Within HSE06-D3//r2SCAN+rVV10, MoCl5 on an unpassivated Si(100) wafer surface, p(2×2) with buckled dimers (coverage 0.85 per nm², reacted: split into MoCl3 (on Si) and 2 × Cl (on Si), 2 Mo-Cl bonds opened) (remark: the same calculation in r2SCAN+rVV10 missed its lab check; other products may be lower) is found to have a reactive chemisorption energy, gas-phase reference (negative = exothermic) of -5.95 eV. Within B2GP-PLYP-D3(BJ)//ωB97X-D3(BJ), the polar dissociation of an isolated IrF6 molecule to IrF5⁺ and F⁻ by electron impact (remark: not checked against measurements) is found to have a thermodynamic threshold (T = 0 K) of 11.67 eV. Within r²SCAN, an O atom (bonded to 1 Ga and 2 Zn; 2.56 Å from the defect) at an O vacancy (charge +2; the missing O was bonded to 1 Ga and 2 Zn; nearest metals Zn at 2.2 Å, Ga at 2.3 Å, Zn at 2.5 Å, Zn at 3.1 Å and Ga at 3.7 Å) in amorphous InGaZnO4 of low density (5.53 g/cm³) (remark: such values missed their lab check; a learned potential made the glass) is found to have a ¹⁷O quadrupolar coupling constant C_Q of 4.56 MHz and an EFG asymmetry parameter η of 0.80. Within r²SCAN, a regular O atom near the interface of HfO2/SiO2 on Si(001) (2.2 Å into the amorphous SiO2 from interface 4, the lower (001) face of Si against SiO2, total charge +1, reaction: H in a bond of the channel → H on the interface's O) (remark: one path at one site in one model; only H's modes are counted; not checked against measurements) is found to have a ZPE correction to Ea,fwd with ordinary hydrogen (protium) of -0.093 eV, a zero-point vibrational energy (ZPVE) correction to the forward barrier height, deuterium case of -0.066 eV, a zero-point vibrational energy correction to the reverse activation barrier, ordinary hydrogen (¹H) of -0.195 eV, a ΔE_ZPE,rev (D) of -0.138 eV, a reaction-energy shift from zero-point motion for ¹H of 0.102 eV and a zero-point vibrational energy (ZPVE) correction to the energy of reaction, deuterium case of 0.072 eV.